DFT results

With r²SCAN, we obtain for Au₂CaLaPb₂ [#115] a formation energy of -0.75 eV/atom.

Calculations on beta-Li₃O₄P (gap: HSE06, wavelength: 589, thickness: 500) with r²SCAN yield a calculated Kane energy of the transition across the least direct gap of 0.00 eV.

With r²SCAN, we obtain for LiNiF4 [I41md] a largest atomic moment of 0.90 μB, a magnetisation of 0.19 T and a lead of parallel spins over the best other order of 5 meV per magnetic atom.

With r²SCAN, we obtain for CaCu₃O₁₂Rh₄ [#204] a density of 6.87 g/cm³, an energy above competing phases of 5 meV/atom, a cohesive energy of 4.61 eV/atom and a states at Fermi level of 0.49 per eV per atom.

With r²SCAN, we obtain for CdTi2S4 [Fd-3m] a largest atomic moment of 0.79 μB, a magnetisation of 0.16 T, a size of the spin polarisation at Fermi level of 100 % and a lead of parallel spins over the best other order of 21 meV per magnetic atom.

With GGA-PBE, we obtain for K5AuO2I2 [Pbam] a density of 3.85 g/cm³, an energy above competing phases of -16 meV/atom and a cohesive energy of 2.87 eV/atom.

Calculations on AcBiFe₂O₆ [#8] with HSE06 yield a calculated least direct gap of 3.50 eV.

Calculations on Co₂IrTa [#123] with r²SCAN yield a formation energy of -0.31 eV/atom.

With r2SCAN+rVV10, we obtain for ZnCo4S5 [R3m] a density of 4.23 g/cm³.

With HSE06, we obtain for ClCuSeTe [#14] a calculated least direct gap of 1.46 eV.

Calculations on Al₃B₂O₂₀P₅ [#4] with r²SCAN yield an electronic permittivity by r2SCAN of 2.27.

With r²SCAN, we obtain for the (011) surface of AuNbTa₂ [#40] a surface energy of 2.44 J/m2.

Calculations on Br₃Rb [#62] with r²SCAN yield a formation energy of -1.06 eV/atom. In the lab, it shows a formation enthalpy of -100 kcal/mol, or -1.084 eV/atom (298 K).

Calculations on F₄Si [#217] with HSE06+D3 yield a magnetic moment of 0.00 μB/atom.

Calculations on CrF₆NaV [#146] with r2SCAN+U yield a magnetic moment of 0.00 μB/atom.

With GGA-PBE, we obtain for Cr2SbO6 [P-31c] a magnetic moment of 0.56 μB/atom.

Calculations on GeLi₂Se₄Zn [#82] (start: r²SCAN) with G₀W₀@r2SCAN yield a least direct gap by G0W0 from r2SCAN of 3.51 eV and an excess of the least direct gap over the band gap by G0W0 from r2SCAN of 0.05 eV. Experimentally, GeLi2Se4Zn (monoclinic, Pc) has a band gap of 2.5 eV (approximate value).

With GGA-PBE, we obtain for F₆KMg₂Na [#225] a volume of 12.9 Å³/atom.

With HSE06, we obtain for Ba₂F₆Mn [#139] a largest atomic moment of 4.19 μB, a magnetisation of 0.00 T and a lead of parallel spins over the best other order of -27 meV per magnetic atom.

With r2SCAN+D4, we obtain for half-Heusler BiRhZr a formation energy of -0.83 eV/atom.

With HSE06, we obtain for Ba₂MnO₄ [#139] a narrowing of the HSE06 gap on aligning the spins of 1.32 eV and a HSE06 gap with parallel spins of 0.48 eV.

Calculations on cubic CuSe₂ with r²SCAN yield a magnetic moment of 0.00 μB/atom.

Calculations on H₂OSi [#148] with r2SCAN+D4 yield a calculated band gap of 5.40 eV.

With r2SCAN+rVV10, we obtain for AgP₂RhSe₆ [#15] a density of 5.23 g/cm³, an energy above competing phases of 14 meV/atom and a cohesive energy of 3.51 eV/atom.

With r²SCAN, we obtain for Cu₃MnPd₄ [#229] a largest atomic moment of 4.12 μB, a magnetisation of 0.00 T, a size of the spin polarisation at Fermi level of 0.0 % and a lead of parallel spins over the best other order of -20 meV per magnetic atom.

With r2SCAN+U, we obtain for FeLiO₄Pb₂ [#5] a calculated least direct gap of 2.13 eV.

With r²SCAN, we obtain for AlC₂GeV₄ [#187] a volume of 11.8 Å³/atom.

Calculations on BrMnO [#148] with GGA-PBE yield a calculated band gap of 0.89 eV.

With r2SCAN+rVV10, we obtain for Rb2Na4O3 [R-3m] a calculated least direct gap of 1.25 eV.

Calculations on CoF₆Mn₂ [#162] with r²SCAN yield a largest atomic moment of 4.23 μB, a magnetisation of 0.00 T and a lead of parallel spins over the best other order of -19.4 meV per magnetic atom.

Calculations on BeGeMg [#129] with r²SCAN yield a density of 3.80 g/cm³, a cohesive energy of 3.19 eV/atom and a states at Fermi level of 0.161 per eV per atom.

With r²SCAN, we obtain for BeO₃Si [#67] a density of 2.46 g/cm³ and a cohesive energy of 6.34 eV/atom.